DFT results

tetragonal MgAl₂GeP₄ (I-4) / r2SCAN meta-GGA / V/N 21 Å3/atom
rhombohedral Al₂Te₂O₉ (R-3c) / DD-RSH-CAM with spin-orbit coupling / calculated Eg 4.5 eV
monoclinic Tl₃PmCl₆ (P2₁/c), (10-3) slab / r2SCAN+rVV10 / surface energy σ 0.3 J/m²
HfTi2Al2N2 (P-3m1), (0001) surface / learned potential, on a structure that it relaxed and DFT didn't / MLIP adsorption energy of CO at the MLIP-relaxed geometry, without DFT relaxation -0.85 eV
rhombohedral Pd₃Te₂ (R32) / r2SCAN meta-GGA / compression modulus 86 GPa
orthorhombic ThZr₂N₄ (Cmcm) / r2SCAN meta-GGA / V/N 14 Å3/atom
rhombohedral LiPtSc₆I₁₂ (R-3), (4-3-11) slab / r2SCAN+rVV10 (remark: may be polar) / surface energy σ 0.3 J/m²
trigonal ScHf₂Ge₄VSe₁₂ (P3), (0001) slab / r2SCAN meta-GGA / r2SCAN energy change on adsorption of H₂O without dissociation -0.09 eV
hexagonal NiRu₃ (P6₃/mmc), (0001) slab, no spin / r2SCAN meta-GGA / surface energy σ 2.5 J/m²
hexagonal BaRu₂Al₉ (P6/mmm) / r2SCAN meta-GGA / formation energy -0.5 eV atom⁻¹
Ag2TiS3 (P31m) / HSE06 hybrid DFT / calculated Eg 1.4 eV
tetragonal Mg₂ZnBeTe₄ (I-4) / a search for surface states (r2SCAN+rVV10) / calculated energy range of the band gap covered by surface states 0.11 eV / calculated energy by which filled surface states extend into the bandgap 0.00 eV / calculated extent of unoccupied surface states into the band gap 0.11 eV